At the r2SCAN+D4 level, Zn2MoO4Br2 (space group C2) shows a magnetic moment of 0.0 μ_B/atom.
According to r2SCAN, CaAgBi (space group Pnma) has a magnetic moment of 0.0 μ_B/atom.